First-principles data

formula, case, theory, remark, ΔE relative to the polar Pca2_1 film [meV per formula unit]
tetragonal (P42/nmc) HfO2:Y with Y at a cation-site fraction of 12.5% and compensating V_O at an O-site fraction of 3.12%, "film constrained in plane to the (111) net of the polar phase, biaxially strained by -2%, own lowest-energy orientation, alloy modeled by one Hf28Y4O62 SQS", r2SCAN, "the same calculation in r2SCAN+rVV10 missed its lab check; the tetragonal cell is distorted, and is tetragonal only on average", -13.7